(001) W₂Nb surface [#139], slab thickness = 4.8 Å
functional: DFT-PBE
theoretical band gap: 0.00 eV

NbTaTi₂C₄ [#160], neutral Ti-on-Nb antisite (Ti_Nb), 32-atom host supercell
functional: DFT-r2SCAN
mean outward shift of the defect site's first shell of neighbours: -0.022 Å
largest shift of a host atom: 0.024 Å

AlInN₂ [#156], Cd at the In position (Cd_In), biaxially strained by +1.5% in the ordered crystal's own (0001) plane, 1 out of 9
functional: DFT-PBE
lattice constant a: 3.386 Å
lattice constant c: 5.482 Å
mean distance from the doped site to its 4 nearest neighbours: 2.218 Å
change in volume per atom: 0.511 %

Sn₄Cu [#68]
functional: DFT-PBE
volume: 25.0 Å³ per atom

(001) InSc₄N₅ surface [#87], slab thickness = 9.1 Å
functional: DFT-PBE
surface energy: 1.05 J/m²

La3YO6 [Pm]
functional: SevenNet-l3i5+D3(BJ) (machine-learned potential)
volume: 15.6 Å³ per atom

Cd2AsCl [R3m], (11-20) surface, 6.6 Å film
functional: DFT-PBEsol
electron affinity: 4.06 eV

Ti5SnN6 [C2/m]
functional: DFT-PBE
density of states within about 0.4 eV of the Fermi level: 0.465 states/eV per atom

WS₂ [#194], Ga at the W position (Ga_W), 25% Ga doping
functional: PBE+D3(BJ)
lattice constant a: 3.185 Å
lattice constant c: 12.10 Å
mean distance from the doped site to its 6 nearest neighbours: 2.397 Å
change in volume per atom: 1.724 %

CaCl2-type CaBr₂, I at the Br position (I_Br), 1 out of 16
functional: LAK
remark: doubtful: it includes the strain energy of another functional's geometry
substitution energy: 0.84 eV

(11-20) AgAuI₂ surface [#160], slab thickness = 9.1 Å
functional: DFT-PBE
remark: doubtful: the cells may differ in a second way, such as a distortion that only some of them made, so their differences needn't come from the stated change
ionization potential: 5.66 eV

MoWO₆ [#31], free-standing 2D crystal, 1-layer slab
functional: HSE06@PBE
remark: doubtful
electron affinity: 6.56 eV

Ni₄Fe [#12], Co at the Ni position (Co_Ni), 1 out of 24
functional: PET-OMat-S (machine-learned potential)
substitution energy: 0.11 eV

ScInN2 [P4/mmm], Co substituting for In, 1 in 8
functional: DFT-PBEsol
substitution energy: 0.87 eV

(010) Mo₃W surface [#71], slab thickness = 8.9 Å
functional: DFT (LDA)
theoretical band gap: 0.00 eV

(100) SnCdTl₂Te₄ surface [#121], slab thickness = 13.0 Å
functional: r2SCAN+rVV10
ionization potential: 5.62 eV

SnZrSe₄ [#10]
functional: PBE+D3(BJ)
energy of formation: -0.80 eV per atom

Ge₂PBr, free-standing 2D crystal
functional: DFT-PBE
ionization potential: 5.50 eV

HfZrSe2Te2 [P2/m], sheet, 1 layer
functional: DFT-r2SCAN
work function: 4.98 eV

(11-20) Sn₂SbBr surface [#187], slab thickness = 8.5 Å
functional: DFT-PBEsol
remark: doubtful
work function: 4.33 eV

Si6C5Ge [Cm], Ga substituting for Si (site 2 of 6), 16.7% Ga
functional: GFN1-xTB (tight binding)
density of states within about 0.4 eV of the Fermi level: 0.073 states/eV per atom

Cu3S4 [Fd-3m]
functional: DFT (LDA)
remark: doubtful: it includes the strain energy of another functional's geometry
energy of formation: -0.17 eV per atom

HfSi₂N₄ [#6], Ga at the Si position (Ga_Si) (site 4 of 4), 25% Ga doping
functional: DFT (LDA)
remark: doubtful
net spin moment of the cell: 0.434 μB
largest spin moment on one atom: 0.214 μB

chalcopyrite AgGaS2 [I-42d], (110) surface, 18.0 Å film
functional: PBE0@PBE
theoretical band gap: 3.30 eV
experiment: bulk AgGaS2 (I-42d): band gap = 2.75 eV (298 K)